the H2C2O4-mediated scission of the Al–O bond of the Al₂O₃ cluster model Al(OH)₂(H₂O)-OAl(OH)₂(H₂O) in water (3 further explicit waters, etchant at 1 mol/L, a path on which the metal first binds the new group) was studied in LC-ωPBE-D3(BJ)/SMD//B3LYP-D4 (remark: this method missed its lab check; includes the metal's uptake of water; the metal may hold too few waters; forms with a further bridge, which can be much lower, were left out), where its relative Gibbs energy of the pre-reactive complex (25 °C, separated reactants as zero) equals -49.1 kJ/mol, its free energy of the Al–O bond-forming transition state TS1 relative to the isolated reactants at 25 °C equals -13.7 kJ/mol, its Gibbs free energy at 25 °C of intermediate Int1 (after the metal binds a new ligand other than water, before bond cleavage) referenced to the infinitely separated reactants equals -56.8 kJ/mol and its G_rel(TS2) at 25 °C (Al–O bond making, isolated reactants = 0) equals -34.5 kJ/mol. the aqueous oxidation of the Si-Si bond of SiHF2-SiH3 (a cluster model of silicon) by peracetic acid with HF (3 further explicit waters, etchant at 1 mol/L, its parts already together, multistep oxidation) was studied in PBE0-D3(BJ)/SMD//B3LYP-D4 (remark: this method missed its lab check), where its relative Gibbs energy of the pre-reactive complex (25 °C, separated reactants as zero) equals 20.4 kJ/mol, its ΔG_TS1 vs. isolated reactants (Si–O bond making plus 3 H transfers, T = 25 °C) equals 30.5 kJ/mol, its Gibbs free energy of the intermediate (adduct) relative to the separated reactants at 25 °C equals 30.4 kJ/mol, its free energy of the second transition state (Si–O bond forming, Si–Si and O–O bonds breaking, hydrogen transfer) with respect to the isolated reactants at 25 °C equals 42.4 kJ/mol and its ΔG of the product complex vs. separated reactants (25 °C) equals -520.7 kJ/mol. the aqueous cleavage of the Si-O bond of Si(CH3)2-O in the ring Si(CH3)2O(SiH2O)3 (a cluster model of a low-k organosilicate) by water (3 further explicit waters, in pure water, direct path with no adduct) was studied in ωB97M-V/SMD//B3LYP-D4 (remark: this method missed its lab check), where its relative Gibbs energy of the pre-reactive complex (25 °C, separated reactants as zero) equals 25.3 kJ/mol, its ΔG‡ relative to separated reactants (Si-O forming, Si-O breaking, 4 H transfers, 25 °C) equals 130.7 kJ/mol and its ΔG of the product complex vs. separated reactants (25 °C) equals 31.9 kJ/mol. the aqueous cleavage of the Si-Si bond of SiF-Si at a corner of a ten-atom cage cut from silicon and capped with H, as on a (111) face (a cluster model of silicon) by NH2O⁻ (3 further explicit waters, etchant at 1 mol/L, associative path) was studied in ωB97M-V/C-PCM//B3LYP-D4 (remark: this method missed its lab check), where its relative Gibbs energy of the pre-reactive complex (25 °C, separated reactants as zero) equals 39.1 kJ/mol, its free energy of the Si–O bond-forming transition state TS1 relative to the isolated reactants at 25 °C equals 37.8 kJ/mol, its free energy of intermediate 1 (adduct) at 25 °C with respect to the separated reactants equals -25.9 kJ/mol, its Gibbs energy of the second transition state relative to the separated reactants (Si-O forms and Si-Si breaks, 25 °C) equals 16.3 kJ/mol, its Gibbs free energy of the second intermediate (bond cleaved, new group on the central atom) relative to the separated reactants at 25 °C equals 2.4 kJ/mol and its G(TS3, H transfer) − G(isolated reactants) at 25 °C equals 3.1 kJ/mol. the aqueous cleavage of the W-O bond of WO2(OH)-OWO2OH (a cluster model of WO3) by NH2OH (by its O) (3 further explicit waters, etchant at 1 mol/L, a path on which the metal first binds the new group) was studied in r2SCAN-D4/SMD//B3LYP-D4 (remark: this method missed its lab check; includes the metal's uptake of water; the metal may hold too few waters; forms with a further bridge, which can be much lower, were left out), where its relative Gibbs energy of the pre-reactive complex (25 °C, separated reactants as zero) equals -68.7 kJ/mol, its G(TS1) − G(separated reactants) for W–O bond formation with H transfer at 25 °C equals -52.5 kJ/mol, its Gibbs free energy change from the separated reactants to the bond-intact intermediate bearing a new non-water ligand on the metal center at 25 °C equals -78.5 kJ/mol, its ΔG‡(TS2) with respect to the separated reactants for W–O bond scission at 25 °C equals -39.1 kJ/mol and its ΔG of the product complex vs. separated reactants (25 °C) equals -44.5 kJ/mol. the Si–Si cleavage step in silicon wet etching by aqueous HF with H₃O⁺ (cluster model SiH₂F-SiH₃) (3 further explicit waters, etchant at 1 mol/L, its parts already together, associative path) was studied in ωB97M-V/C-PCM//B3LYP-D4 (remark: this method missed its lab check), where its relative Gibbs energy of the pre-reactive complex (25 °C, separated reactants as zero) equals 38.2 kJ/mol, its Gibbs free energy of the intermediate (adduct) relative to the separated reactants at 25 °C equals 63.1 kJ/mol, its ΔG‡ measured from the separated reactants at 25 °C (TS2: Si–Si scission and H transfer) equals 146.5 kJ/mol and its ΔG of the product complex vs. separated reactants (25 °C) equals -95.3 kJ/mol. Within LC-ωPBE-D3(BJ)/SMD//B3LYP-D4, the aqueous-phase reaction of OH⁻ with Si(OH)₃-Si(SiH₃)₃ (Si cluster model) that breaks the Si-Si bond (3 further explicit waters, etchant at 1 mol/L, associative path) (remark: this method missed its lab check) is found to have a relative Gibbs energy of the pre-reactive complex (25 °C, separated reactants as zero) of -12.2 kJ/mol, a G(TS1) − G(separated reactants) for Si–O bond formation with H transfer at 25 °C of 44.2 kJ/mol, a free energy of intermediate 1 (adduct) at 25 °C with respect to the separated reactants of 10.4 kJ/mol, a Gibbs free energy of the second intermediate (bond cleaved, new group on the central atom) relative to the separated reactants at 25 °C of -28.7 kJ/mol, a G(TS3, H transfer) − G(isolated reactants) at 25 °C of -14.0 kJ/mol and a ΔG of the product complex vs. separated reactants (25 °C) of -88.3 kJ/mol. Within ωB97M-V/SMD//B3LYP-D4, the aqueous cleavage of the Zn-Se bond of Zn(OH)(H2O)2-SeH (a cluster model of ZnSe) by HCl (3 further explicit waters, etchant at 1 mol/L, its parts already together, a path on which the metal first binds the new group) (remark: this method missed its lab check; includes the metal's uptake of water; the metal may hold too few waters) is found to have a relative Gibbs energy of the pre-reactive complex (25 °C, separated reactants as zero) of -63.0 kJ/mol, a free energy of the Zn–Cl bond-forming transition state TS1 relative to the isolated reactants at 25 °C of -47.9 kJ/mol, a Gibbs free energy change from the separated reactants to the bond-intact intermediate bearing a new non-water ligand on the metal center at 25 °C of -80.9 kJ/mol, a ΔG‡(TS2) with respect to the separated reactants for Zn–Se bond scission at 25 °C of -24.8 kJ/mol and a ΔG of the product complex vs. separated reactants (25 °C) of -42.2 kJ/mol. Within r2SCAN-D4/SMD//B3LYP-D4, the wet-etch step in which aqueous OH⁻ and N(CH₃)₄⁺ together break the Si-N bond of the SiCN model Si(CH₂SiH₃)(OH)₂-NHSiH₃ (3 further explicit waters, etchant at 1 mol/L, its parts already together, associative path) (remark: this method missed its lab check) is found to have a relative Gibbs energy of the pre-reactive complex (25 °C, separated reactants as zero) of -17.9 kJ/mol, a free energy of the Si–O bond-forming transition state TS1 relative to the isolated reactants at 25 °C of 41.9 kJ/mol, a free energy of intermediate 1 (adduct) at 25 °C with respect to the separated reactants of 23.2 kJ/mol, a relative Gibbs energy of TS2 (hydrogen transfer, 25 °C, separated reactants as zero) of 46.4 kJ/mol, a ΔG(separated reactants → adduct Int2) at 25 °C of 45.3 kJ/mol and a G_rel of the 3rd TS (Si-N bond-breaking step, T = 25 °C, zero at isolated reactants) of 48.0 kJ/mol. H₃O⁺-mediated Mo–O bond hydrolysis in MoO₂(OH)–OMoO₂OH (MoO₃ cluster model) in aqueous solution (2 further explicit waters, etchant at 1 mol/L, hydrolysis) was studied in ωB97M-V/SMD//B3LYP-D4 (remark: this method missed its lab check; includes the metal's uptake of water; the metal may hold too few waters; forms with a further bridge, which can be much lower, were left out), where its relative Gibbs energy of the pre-reactive complex (25 °C, separated reactants as zero) equals 13.0 kJ/mol, its transition-state Gibbs energy measured from the separated reactants, for breaking of the Mo-O bond and transfer of H, 25 °C equals 47.5 kJ/mol and its ΔG of the product complex vs. separated reactants (25 °C) equals 36.3 kJ/mol. HF₂⁻ attack cleaving the Si–O bond of Si(CH₃)₂–O in the cyclic cluster Si(CH₃)₂O(SiH₂O) modelling a low-k organosilicate, in aqueous solution (3 further explicit waters, etchant at 1 mol/L, associative path) was studied in PBE0-D3(BJ)/SMD//B3LYP-D4 (remark: this method missed its lab check), where its relative Gibbs energy of the pre-reactive complex (25 °C, separated reactants as zero) equals 29.5 kJ/mol, its G(TS1) − G(separated reactants) for Si–F bond formation with H transfer at 25 °C equals 38.5 kJ/mol, its Gibbs free energy of the intermediate (adduct) relative to the separated reactants at 25 °C equals 12.7 kJ/mol and its ΔG of the product complex vs. separated reactants (25 °C) equals -74.3 kJ/mol. Si-O bond breaking by H₃PO₄(aq) in SiO₂ modeled as a Si(OH)₃-OSi(OH)₂F cluster (3 further explicit waters, etchant at 1 mol/L, associative path) was studied in LC-ωPBE-D3(BJ)/SMD//B3LYP-D4 (remark: this method missed its lab check), where its relative Gibbs energy of the pre-reactive complex (25 °C, separated reactants as zero) equals 6.7 kJ/mol, its ΔG_TS1 vs. isolated reactants (Si–O bond making plus 2 H transfers, T = 25 °C) equals 63.1 kJ/mol, its free energy of intermediate 1 (adduct) at 25 °C with respect to the separated reactants equals 32.8 kJ/mol, its ΔG(separated reactants → adduct Int2) at 25 °C equals 53.5 kJ/mol, its Gibbs energy of the third activated complex (breaking of the Si-O bond and transfer of H) minus that of the separated reactants at 25 °C equals 67.3 kJ/mol and its ΔG of the product complex vs. separated reactants (25 °C) equals 17.9 kJ/mol. the aqueous cleavage of the Ti-O bond of Ti(OH)3-OSi(OH)3 (a cluster model of a silicate of Ti) by HF2⁻ (3 further explicit waters, etchant at 1 mol/L, a path on which the metal first binds the new group) was studied in ωB97M-V/C-PCM//B3LYP-D4 (remark: this method missed its lab check; includes the metal's uptake of water; the metal may hold too few waters; forms with a further bridge, which can be much lower, were left out), where its relative Gibbs energy of the pre-reactive complex (25 °C, separated reactants as zero) equals -14.9 kJ/mol, its Gibbs free energy at 25 °C of intermediate Int1 (after the metal binds a new ligand other than water, before bond cleavage) referenced to the infinitely separated reactants equals -38.9 kJ/mol, its G_rel(TS2) at 25 °C (Ti–F bond making, isolated reactants = 0) equals -25.2 kJ/mol and its G(TS3, H transfer) − G(isolated reactants) at 25 °C equals -35.2 kJ/mol. aq. H₂SO₅ oxidation of SiH(GeH₃)(OH)-GeH₃ (Si-Ge bond, SiGe cluster model) (3 further explicit waters, etchant at 1 mol/L, its parts already together, multistep oxidation) was studied in LC-ωPBE-D3(BJ)/SMD//B3LYP-D4 (remark: this method missed its lab check), where its relative Gibbs energy of the pre-reactive complex (25 °C, separated reactants as zero) equals 12.8 kJ/mol, its G(TS1) − G(separated reactants) for Si–O bond formation with H transfer at 25 °C equals 59.6 kJ/mol, its free energy of intermediate 1 (adduct) at 25 °C with respect to the separated reactants equals 51.0 kJ/mol, its relative Gibbs energy of TS2 (hydrogen transfer, 25 °C, separated reactants as zero) equals 52.4 kJ/mol, its ΔG(separated reactants → adduct Int2) at 25 °C equals 45.2 kJ/mol and its Gibbs energy of the third transition state relative to the separated reactants (Si-O forms, Ge-O forms, Si-Ge breaks, O-O breaks and H transfer, 25 °C) equals 109.7 kJ/mol. the splitting of the silicon–nitrogen bond of SiF₂-NH in the SiF₂NH(SiH₂NH)₃ ring, a molecular model of silicon nitride, through H₃O⁺-mediated acid hydrolysis in water (3 further explicit waters, etchant at 1 mol/L, associative path) was studied in ωB97M-V/C-PCM//B3LYP-D4 (remark: this method missed its lab check), where its relative Gibbs energy of the pre-reactive complex (25 °C, separated reactants as zero) equals 31.9 kJ/mol, its free energy of the Si–O bond-forming transition state TS1 relative to the isolated reactants at 25 °C equals 48.1 kJ/mol, its free energy of intermediate 1 (adduct) at 25 °C with respect to the separated reactants equals 19.6 kJ/mol, its ΔG(separated reactants → adduct Int2) at 25 °C equals 8.2 kJ/mol, its G_rel of the 3rd TS (Si-N bond-breaking step, T = 25 °C, zero at isolated reactants) equals 24.3 kJ/mol and its ΔG of the product complex vs. separated reactants (25 °C) equals -51.8 kJ/mol. Within PBE0-D3(BJ)/SMD//B3LYP-D4, Sc-N bond breaking by HCl(aq) in ScN modeled as a Sc(OH)F(H₂O)-NHSc(OH)₂(H₂O) cluster (3 further explicit waters, etchant at 1 mol/L, its parts already together, a path on which the metal first binds the new group) (remark: this method missed its lab check; includes the metal's uptake of water; the metal may hold too few waters; forms with a further bridge, which can be much lower, were left out) is found to have a relative Gibbs energy of the pre-reactive complex (25 °C, separated reactants as zero) of -110.2 kJ/mol, a free energy of the Sc–Cl bond-forming transition state TS1 relative to the isolated reactants at 25 °C of -72.1 kJ/mol, a Gibbs free energy change from the separated reactants to the bond-intact intermediate bearing a new non-water ligand on the metal center at 25 °C of -108.7 kJ/mol, a ΔG(TS2, Sc–N cleavage + H transfer) vs. separated reactants at 25 °C of -63.0 kJ/mol and a ΔG of the product complex vs. separated reactants (25 °C) of -166.7 kJ/mol.